First-principles data

Within PBE, Ga2NP (P3m1) (on the lattice of Al2NP) is found to have an average nearest-neighbor distance of 2.056 angstrom and an average Ga-site bond length (first coordination sphere) of 2.049 angstrom.
ordered Sn0.5Ge0.25Si0.25 (Pm) ([001] axis strained by -3%, remaining dimensions unchanged) was studied in PBE, where its average nearest-neighbor distance equals 2.536 angstrom, its minimum first-shell coordination distance d_min of Ge equals 2.441 angstrom and its first-shell Ge bond distance (max.) equals 2.711 angstrom.
Cu2Rh (P-3m1) (with the lattice vectors of RhCo2) was studied in PBEsol, where its average nearest-neighbor distance equals 2.491 angstrom and its avg. NN distance at the Cu site (12 neighbors) equals 2.540 angstrom.
ZnGeN2 (P3m1) (on the lattice of ZnSiN2) was studied in PBE, where its average nearest-neighbor distance equals 1.841 angstrom and its average Ge-site bond length (first coordination sphere) equals 1.757 angstrom.
ordered Cd1.5Mg0.5GeO3 (P4mm) (with the lattice vectors of Cd3Sn2MgO6) was studied in rVV10, where its average nearest-neighbor distance equals 2.195 angstrom and its avg. NN distance at the Ge site (4 neighbors) equals 2.245 angstrom.
Within PBE, bcc Fe (Im-3m) (under biaxial strain of +3% in the (001) plane, other dimensions fixed) is found to have an average nearest-neighbor distance of 2.499 angstrom, a minimum first-shell coordination distance d_min of Fe of 2.499 angstrom and a first-shell Fe bond distance (max.) of 2.499 angstrom.
MoVC2 (P4/mmm) (with the lattice vectors of TaMoC2) was studied in PBE, where its average nearest-neighbor distance equals 2.213 angstrom and its avg. NN distance at the V site (6 neighbors) equals 2.213 angstrom.
Within r2SCAN, Sn3PbBa2O9 (P4/mmm) ([100] axis strained by +3%, remaining dimensions unchanged) is found to have an average nearest-neighbor distance of 2.238 angstrom, a minimum first-shell coordination distance d_min of O of 2.030 angstrom and a first-shell O bond distance (max.) of 2.121 angstrom.
A sheet of InCr3O4Cl4 (+1.5% biaxial strain in its plane) was studied in PBEsol, where its average nearest-neighbor distance equals 2.120 angstrom, its thickness d from the bottommost to the topmost atom equals 5.122 angstrom, its minimum first-shell coordination distance d_min of Cr equals 1.966 angstrom and its first-shell Cr bond distance (max.) equals 2.056 angstrom.
MoW2Si6 (C222) ([100] axis strained by +1.5%, remaining dimensions unchanged) was studied in PBEsol, where its average nearest-neighbor distance equals 2.565 angstrom, its minimum first-shell coordination distance d_min of Mo equals 2.573 angstrom and its first-shell Mo bond distance (max.) equals 2.671 angstrom.
AgInCs2Cl6 double perovskite (Fm-3m) (with the lattice vectors of Cs2GdAgCl6) was studied in PBEsol, where its average nearest-neighbor distance equals 2.819 angstrom and its avg. NN distance at the In site (6 neighbors) equals 2.563 angstrom.
demicheleite-(Cl) (BiSCl) (Pnma) ([010] axis strained by -4.5%, remaining dimensions unchanged) was studied in PBE+D3(BJ), where its average nearest-neighbor distance equals 2.741 angstrom, its minimum first-shell coordination distance d_min of Bi equals 2.649 angstrom and its first-shell Bi bond distance (max.) equals 2.924 angstrom.
Within PBEsol, ordered Zr0.25Ti0.75Si0.75Ge0.25 (Pm) (under biaxial strain of -4.5% in the (001) plane, other dimensions fixed) is found to have an average nearest-neighbor distance of 2.416 angstrom, a minimum first-shell coordination distance d_min of Zr of 2.517 angstrom and a first-shell Zr bond distance (max.) of 2.843 angstrom.
Hf3GeO8 (Amm2) was studied in PBE (remark: doubtful), where its average nearest-neighbor distance equals 1.975 angstrom and its avg. NN distance at the Ge site (4 neighbors) equals 1.922 angstrom.
Within PBEsol, ordered In0.5Ga0.25Al0.25N (P3m1) (under biaxial strain of +1.6% in the (0001) plane, other dimensions fixed) is found to have an average nearest-neighbor distance of 1.999 angstrom, a minimum first-shell coordination distance d_min of Ga of 1.937 angstrom and a first-shell Ga bond distance (max.) of 2.043 angstrom.
Sn (Imma) (-4.5% biaxial strain in the (001) plane, other dimensions held) was studied in PBEsol, where its average nearest-neighbor distance equals 2.874 angstrom, its minimum first-shell coordination distance d_min of Sn equals 2.874 angstrom and its first-shell Sn bond distance (max.) equals 3.374 angstrom.
A sheet of GaS (biaxial in-plane strain ε = +1.5%) was studied in PBEsol, where its average nearest-neighbor distance equals 2.347 angstrom, its thickness d from the bottommost to the topmost atom equals 4.538 angstrom, its minimum first-shell coordination distance d_min of Ga equals 2.347 angstrom and its first-shell Ga bond distance (max.) equals 2.428 angstrom.
Within PBEsol, MgTiO3 (C2/m) (+4.5% biaxial strain in the (001) plane, other dimensions held) is found to have an average nearest-neighbor distance of 1.930 angstrom, a minimum first-shell coordination distance d_min of O of 1.778 angstrom and a first-shell O bond distance (max.) of 2.548 angstrom.
Within PBE, ordered PtGe0.25Si0.75 (Pm) ([010] axis strained by +1.6%, remaining dimensions unchanged) is found to have an average nearest-neighbor distance of 2.447 angstrom, a minimum first-shell coordination distance d_min of Pt of 2.416 angstrom and a first-shell Pt bond distance (max.) of 3.059 angstrom.
Within PBE, TaSn2ScO6 (Pmm2) (with the lattice vectors of ScPb2TaO6) is found to have an average nearest-neighbor distance of 2.025 angstrom and an avg. NN distance at the Sn site (6 neighbors) of 2.576 angstrom.
Within rev-vdW-DF2, GeBiGaS4 (R3m) (with the lattice vectors of GeBiSbS4) is found to have an average nearest-neighbor distance of 2.608 angstrom and an avg. NN distance at the Ga site (6 neighbors) of 2.621 angstrom.
Al2Co2Ti3 (C2/m) (under biaxial strain of +1.5% in the (001) plane, other dimensions fixed) was studied in PBEsol, where its average nearest-neighbor distance equals 2.534 angstrom, its minimum first-shell coordination distance d_min of Al equals 2.496 angstrom and its first-shell Al bond distance (max.) equals 3.236 angstrom.
LiSbS2 (R-3m) ([11-20] axis strained by +2%, remaining dimensions unchanged) was studied in PBEsol, where its average nearest-neighbor distance equals 2.687 angstrom, its minimum first-shell coordination distance d_min of Sb equals 2.739 angstrom and its first-shell Sb bond distance (max.) equals 2.751 angstrom.
Within PBE, PbMg3S4 (Pm-3m) (with the lattice vectors of Mg3CdS4) is found to have an average nearest-neighbor distance of 2.655 angstrom and an avg. NN distance at the Pb site (6 neighbors) of 2.655 angstrom.